DFT results

| formula | symmetry | functional | remark | result |
|---|---|---|---|---|
| AlCuW | No. 74 | EAM (force field) | - | GH 59.32 GPa; Young's modulus E in the Hill approximation 159.5 GPa; Voigt-Reuss-Hill Poisson ratio ν_VRH 0.345; polycrystalline longitudinal sound velocity 4.906 km/s; transverse acoustic velocity vT in polycrystalline form 2.389 km/s; θD from the mean sound velocity 326.9 K |
| BiIn2P | No. 115 | PBEsol | - | GH 18.56 GPa; Young's modulus E in the Hill approximation 49.17 GPa; highest Γ-point phonon frequency of the simulation cell 271.7 cm-1; excess enthalpy over a mechanical mixture of F-43m InP and F-43m InBi 77.61 meV atom⁻¹; Voigt-Reuss-Hill Poisson ratio ν_VRH 0.325; polycrystalline longitudinal sound velocity 3.380 km/s |
| SrAu2AgAl2 | P-3m1 | SevenNet-l3i5 (machine-learned potential) | - | GH 18.19 GPa; Young's modulus E in the Hill approximation 49.67 GPa; elastic stiffness c11 99.80 GPa; elastic stiffness c12 60.92 GPa; elastic stiffness c13 45.85 GPa; elastic stiffness c33 67.67 GPa |
| ThCs2Cl4Br2 | No. 12 | SevenNet-0+D3(BJ) (machine-learned potential) | - | GH 4.20 GPa; Young's modulus E in the Hill approximation 11.38 GPa; Voigt-Reuss-Hill Poisson ratio ν_VRH 0.355; polycrystalline longitudinal sound velocity 2.108 km/s; transverse acoustic velocity vT in polycrystalline form 1.000 km/s; θD from the mean sound velocity 102.3 K |
| Pd2ZrYSb2 | No. 164 | MACE-MPA-0 (machine-learned potential) | - | GH 35.69 GPa; Young's modulus E in the Hill approximation 95.57 GPa; elastic stiffness c11 185.7 GPa; elastic stiffness c12 92.22 GPa; elastic stiffness c13 76.09 GPa; elastic stiffness c33 96.26 GPa |
| Al4InSbP4 | No. 8 | SevenNet-l3i5 (machine-learned potential) | - | GH 34.24 GPa; Young's modulus E in the Hill approximation 87.36 GPa; highest Γ-point phonon frequency of the simulation cell 404.9 cm-1; excess enthalpy over a mechanical mixture of Cm InAl4Sb5 and Cm InAl4P5 33.27 meV atom⁻¹; Voigt-Reuss-Hill Poisson ratio ν_VRH 0.276; theoretical Vickers hardness (Hv, empirical model) 5.170 GPa |
| InAg2KCl6 | No. 148 | PBEsol | - | GH 6.68 GPa; Young's modulus E in the Hill approximation 17.74 GPa; elastic stiffness c11 38.03 GPa; elastic stiffness c12 20.76 GPa; elastic stiffness c13 9.05 GPa |
| WTa2CB2 | No. 38 | PET-MAD-S 1.6 (machine-learned potential) | doubtful: it relaxed to a cell whose proportions differ from the given one's by over 8% | GH 103.0 GPa; Young's modulus E in the Hill approximation 267.9 GPa; Voigt-Reuss-Hill Poisson ratio ν_VRH 0.301; polycrystalline longitudinal sound velocity 5.197 km/s; transverse acoustic velocity vT in polycrystalline form 2.773 km/s; θD from the mean sound velocity 403.1 K |
| ZrNa2Rb2S3Se | No. 1 | PBEsol | - | GH 4.98 GPa; Young's modulus E in the Hill approximation 13.09 GPa; Voigt-Reuss-Hill Poisson ratio ν_VRH 0.314; polycrystalline longitudinal sound velocity 2.684 km/s; transverse acoustic velocity vT in polycrystalline form 1.396 km/s |
| dititanium nitride (Ti2N) | No. 194 | SevenNet-0 (machine-learned potential) | - | GH 70.18 GPa; Young's modulus E in the Hill approximation 182.4 GPa; elastic stiffness c11 306.3 GPa; elastic stiffness c12 115.2 GPa; elastic stiffness c13 53.76 GPa; elastic stiffness c33 309.7 GPa |
| Pt3Ag2La | No. 65 | MACE-MPA-0 (machine-learned potential) | - | GH 42.09 GPa; Young's modulus E in the Hill approximation 112.8 GPa; Voigt-Reuss-Hill Poisson ratio ν_VRH 0.340; polycrystalline longitudinal sound velocity 3.642 km/s; transverse acoustic velocity vT in polycrystalline form 1.792 km/s; θD from the mean sound velocity 221.3 K |
| lithium cesium sulfate (CsLiSO4) | No. 216 | PBEsol | - | GH 19.37 GPa; Young's modulus E in the Hill approximation 50.12 GPa; elastic stiffness c11 58.70 GPa; elastic stiffness c12 31.34 GPa; elastic stiffness c44 24.46 GPa |
| Au6ZnCu2 | P-1 | PET-MAD-S 1.6 (machine-learned potential) | - | GH 26.91 GPa; Young's modulus E in the Hill approximation 75.14 GPa; highest Γ-point phonon frequency of the simulation cell 175.6 cm-1; Voigt-Reuss-Hill Poisson ratio ν_VRH 0.396; polycrystalline longitudinal sound velocity 3.139 km/s; transverse acoustic velocity vT in polycrystalline form 1.301 km/s |
| Hg2Li2RbCsS4 | No. 35 | PBEsol | - | GH 9.84 GPa; Young's modulus E in the Hill approximation 25.51 GPa; Voigt-Reuss-Hill Poisson ratio ν_VRH 0.297; polycrystalline longitudinal sound velocity 2.642 km/s; transverse acoustic velocity vT in polycrystalline form 1.420 km/s |
| potassium arsenide (K3As) | No. 194 | PET-OMAD-S (machine-learned potential) | - | GH 6.55 GPa; Young's modulus E in the Hill approximation 16.89 GPa; elastic stiffness c11 23.63 GPa; elastic stiffness c12 11.95 GPa; elastic stiffness c13 4.71 GPa; elastic stiffness c33 30.29 GPa |
| Ga5InAs3Sb3 | No. 156 | PBEsol | - | GH 32.41 GPa; Young's modulus E in the Hill approximation 81.63 GPa; elastic stiffness c11 105.5 GPa; elastic stiffness c12 34.71 GPa; elastic stiffness c13 28.51 GPa; elastic stiffness c33 114.7 GPa |